DFT results

rSCAN gives rhombohedral LaCu (space group #166) (remark: doubtful) an average Fermi velocity of 2.726 10⁵ m/s.
r²SCAN+D3(BJ) gives tetragonal Na2BaSrSb2 (space group #115) a static dielectric constant κ of 9.5.
MS-B86bl gives trigonal ordered Si0.5Sn0.5 (space group #156) a volume per atom of 27.6 A^3/atom.
PBEsol predicts that Ag3Al2GaO6 (space group C2/m) has an ε∞ (isotropic average) of 6.116 and a directionally averaged long-wavelength refractive index of 2.473.